molybdenum silicide MoSi<sub>2</sub> (space group I4/mmm, #139), (101) surface, outer planes as cut: Mo/Si/Si/Mo at depths of 0.0/1.0/2.0/3.0 Å, axes: 3.2 × 3.2 × 7.9 Å by optB88-vdW//rev-vdW-DF2 (remark: not checked against measurements) => electron work function 3.90 eV [observed: MoSi2 (I4/mmm): work function 4.73 eV]
Ru (space group P6<sub>3</sub>/mmc, #194), (10-10) surface, unreconstructed terrace terminated by two closely spaced atomic layers by r2SCAN+rVV10 on rescaled PBEsol geometries (remark: not checked against measurements) => electron work function 4.86 eV [observed: Ru (hcp, P63/mmc): work function 5.14 eV (single crystal, (10-10) face)]
Al-alloyed Cu(100), with a top-layer Al fraction of 0.25 by r2SCAN+rVV10 (remark: the added element's arrangement is assumed) => electron work function 4.65 eV
CuAl intermetallic (space group C2/m, #12), (100) surface, outer planes as cut: Al/Al/Cu/AlCu at depths of 0.0/0.3/0.5/1.5 Å, axes: 12.1 × 4.1 × 6.9 Å by optB88-vdW//rev-vdW-DF2 (remark: not checked against measurements) => electron work function 4.44 eV
RuAl intermetallic (space group Pm-3m, #221), (3 3 -1) face, unreconstructed, vicinal to (110), most stable step-edge termination (PBEsol, mid-range chemical potentials), lowest-coordinated atom 7-fold Al, excess of 0.5 Al atoms per period relative to bulk plus terraces by r2SCAN+rVV10 on rescaled PBEsol geometries (remark: not checked against measurements) => electron work function 4.75 eV
nickel silicide NiSi<sub>2</sub> (space group Fm-3m, #225), (311) surface, outer planes as cut: Ni/Si/Si/Ni at depths of 0.0/0.4/1.2/1.6 Å by r2SCAN+rVV10//rev-vdW-DF2 (remark: not checked against measurements) => electron work function 4.49 eV [observed: NiSi2 (Fm-3m): work function 5.03 eV]
Co-alloyed W(110), with a top-layer Co fraction of 0.25 by RPBE (remark: the added element's arrangement is assumed) => electron work function 4.51 eV
rhodium silicide Rh<sub>2</sub>Si (space group Pnma, #62), (111) surface, outer planes as cut: Rh/Rh/Rh/Rh at depths of 0.0/0.2/0.4/0.5 Å, axes: 5.5 × 3.9 × 7.4 Å by rev-vdW-DF2 (remark: not checked against measurements) => electron work function 4.86 eV
hafnium silicide HfSi (space group Pnma, #62), (111) surface, outer planes as cut: Hf/Si/Hf/Hf at depths of 0.0/0.1/0.4/0.7 Å, axes: 6.9 × 3.8 × 5.2 Å by RPBE//rev-vdW-DF2 (remark: not checked against measurements) => electron work function 3.79 eV
RhSi (space group Pnma), (110) surface, outer planes as cut: Rh2/Si/Si/Rh2 at depths of 0.0/0.5/0.9/1.4 Å, axes: 5.6 × 3.1 × 6.4 Å by rev-vdW-DF2 (remark: not checked against measurements) => electron work function 4.73 eV
Au(111) under 1.5% of biaxial compression by r2SCAN+rVV10 => electron work function 5.19 eV